First-principles data

r²SCAN gives HfSn3O8 (hafnium tin oxide) (space group #6) a lowest optical-branch frequency at the BZ center (negative for an imaginary mode) of 46.40 cm^-1, a mean electronic dielectric constant ε∞ of 3.788 and an orientationally averaged refractive index in the long-wavelength limit of 1.946.
r2SCAN+rVV10 gives W2TiMoSe8 (tungsten titanium molybdenum selenide) (space group #25) a lowest optical-branch frequency at the BZ center (negative for an imaginary mode) of 22.08 cm^-1.
MACE-MPA-0 (machine-learned potential) predicts that InPO4 (indium phosphate) (space group #82) has a lowest optical-branch frequency at the BZ center (negative for an imaginary mode) of 102.1 cm^-1.
r²SCAN predicts that ordered Al0.5In0.5P0.25As0.25Sb0.5 (space group #8) (-1.5% uniaxial deformation along [100]) has a lowest optical-branch frequency at the BZ center (negative for an imaginary mode) of 38.17 cm^-1.